DFT results

Task: estimate the GGA-PBEsol result for FeB-type HfSi (001) (slab thickness = 10.3 Å).
Answer: work function 4.23 eV

Task: estimate the r²SCAN result for a neutral Sn interstitial in CaZrIn3Sn3 (space group P4mm) (32-atom cell).
Answer: electronic DOS in a window of about ±0.4 eV centered on the Fermi energy 0.478 states/eV per atom

Task: estimate the HSE result for the (100) surface of ZrO2 (space group P42/nmc) (7.2 Å film).
Answer: calculated bandgap energy 5.09 eV
Experimentally, bulk ZrO2 (tetragonal, P42/nmc) has a band gap of 5.8 eV.

Q: What does SevenNet-0 (machine-learned potential) give for HfZrSO3 (space group Amm2)?
A: The volume per atom is 15.1 Å3/atom.

Task: estimate the LDA result for neutral Se_Hg in HgZnSeTe (space group R3m, no. 160) (28-atom supercell, elemental reference states) (remark: doubtful).
Answer: defect formation enthalpy ΔH_f 1.10 eV

Task: estimate the HSE06@PBE result for 2H-SiGe (112̄0) (H-terminated 5.9 Å slab).
Answer: calculated bandgap energy 2.84 eV
When Si0.5Ge0.5 (alloy, amorphous) is measured, the optical gap is 1.45 eV (film, hydrogenated a-Si,Ge:H, about 50 at.% Ge, glow discharge, Tauc plot).

Q: What does PET-OMat-S (machine-learned potential) give for Cs₂PbSnI₃Cl₃ (space group Pmmm, no. 47)?
A: The volume per atom is 44.3 Å3/atom.

Task: estimate the GGA-PBE result for neutral Sn_Ge in zinc blende SnGe (supercell size: 32 atoms).
Answer: electronic DOS in a window of about ±0.4 eV centered on the Fermi energy 0.079 states/eV per atom

Task: estimate the PET-OMat-S (machine-learned potential) result for FeNi₆ (space group C2/m, no. 12).
Answer: formation energy per atom -0.03 eV/atom

Task: estimate the SevenNet-l3i5 (machine-learned potential) result for neutral Nᵢ in Ti₅SiN₈ (space group I4̄, no. 82) (28-atom supercell, elemental reference states).
Answer: defect formation enthalpy ΔH_f 1.97 eV

Q: What does GGA-PBE give for B2 TaMo (remark: doubtful)?
A: The electronic DOS in a window of about ±0.4 eV centered on the Fermi energy is 0.664 states/eV per atom.

Q: What does GGA-PBEsol give for orthorhombic Ag₃Sn (100) (slab thickness = 7.2 Å)?
A: The surface energy is 0.79 J/m2.

Q: What does GFN1-xTB (tight binding) give for Ti5C2N3 (space group I4/mmm)?
A: The bulk modulus is 253 GPa.

Task: estimate the GGA-PBEsol result for neutral Zr_Pb in a sheet of PbZrS₂F₂ (24-atom supercell, elemental reference states).
Answer: defect formation enthalpy ΔH_f -0.50 eV

Q: What does revPBE give for Ta₂O₅ (010) (space group Cmmm, no. 65) (slab thickness = 19.7 Å) (remark: doubtful: it includes the strain energy of another functional's geometry)?
A: The surface energy is 0.53 J/m2.

Q: What does PBE+D3(BJ) give for a sheet of Y2Se3 (space group R-3m) (1 layer)?
A: The ionization energy is 6.67 eV.

Q: What does GGA-PBEsol give for a (110) film of HfC (about 14 Å thick, with Zr for the outermost Hf)?
A: The calculated bandgap energy is 0.00 eV.

Q: What does B3LYP give for Y2In2Sc4Al3GaN12 (space group C2)?
A: The calculated bandgap energy is 3.25 eV.

Task: estimate the GGA-PBEsol result for the (100) surface of LaSi2TaO8 (space group I-4m2) (3.4 Å film).
Answer: electron affinity χ 4.96 eV

Q: What does PET-OMAD-S (machine-learned potential) give for NbS₂ (110) (space group P4₂/mnm, no. 136) (slab thickness = 8.5 Å)?
A: The surface energy is 0.44 J/m2.

Task: estimate the r²SCAN+D3(BJ) result for WMoS₃Se (space group Cm, no. 8) (remark: doubtful).
Answer: m_e* 0.69 m_0

Q: What does r²SCAN give for neutral Vac_Al (site 5 of 6) in GaAl₆P₇ (space group Cm, no. 8) (42-atom supercell, elemental reference states)?
A: The defect formation enthalpy ΔH_f is 5.43 eV.

Task: estimate the PW91 result for Cl substituting for O (site 2 of 4) in Ca2GeO4 (space group P21/c) (1 in 16).
Answer: calculated max. energy gap near E_F 1.913 eV

Task: estimate the GGA-PBEsol result for TiMoSi₄ (110) (space group F222, no. 22) (slab thickness = 8.1 Å).
Answer: avg. NN distance r_NN 2.480 Å, distance between the top and bottom atomic planes of the slab 7.275 Å and min. internuclear distance 2.424 Å